Calculated properties

Zn$_2$Cd$_4$SeTe$_5$ (P3m1, No. 156)
functional: DFT-PBEsol
m$_e$*: 0.06 mₑ

Sn$_2$TiO$_4$ (P-3m1, No. 164)
functional: r2SCAN+rVV10
m$_e$*: 1.21 mₑ

Mg2AlNO2 (Cmc21)
functional: DFT-PBEsol
m$_e$*: 0.30 mₑ

Mg3Zn3GeO8 (C2/m)
functional: r2SCAN+D3(BJ)-ATM
m$_e$*: 0.30 mₑ

Na2LaBiS4 (P2/m)
functional: MS2
remark: doubtful
m$_e$*: 0.40 mₑ

Na$_2$TlPO$_4$ (I-42m, No. 121)
functional: DFT-r2SCAN
m$_e$*: 0.67 mₑ

CsSrSb (P4/nmm)
functional: TASK
m$_e$*: 0.76 mₑ

Y2ScCu2AgO6 (C2)
functional: DFT-r2SCAN
m$_e$*: 0.74 mₑ

CuAgGa2Se2Te2 (P1)
functional: DFT-r2SCAN
m$_e$*: 0.07 mₑ

ordered CdTe$_{0.25}$Se$_{0.75}$ (P-43m, No. 215)
functional: SCAN
m$_e$*: 0.08 mₑ

ReAlGe (P4/nmm, No. 129)
functional: DFT-r2SCAN
m$_e$*: 0.41 mₑ

Sr$_2$ZnO$_2$ClBr (I4mm, No. 107)
functional: PBEsol+U
m$_e$*: 0.33 mₑ

Zn$_2$PbSeS$_3$ (Cm, No. 8)
functional: r2SCAN+SOC
m$_e$*: 0.18 mₑ

Cd$_2$Be$_3$S$_3$Se$_2$ (Imm2, No. 44)
functional: DFT-HSE06
m$_e$*: 0.23 mₑ

Cd$_2$Si$_2$P$_3$Bi (C2, No. 5)
functional: DFT (LDA)
m$_e$*: 0.14 mₑ

Na$_2$HOCl (P2$_1$/m, No. 11)
functional: DFT (LDA)
m$_e$*: 0.39 mₑ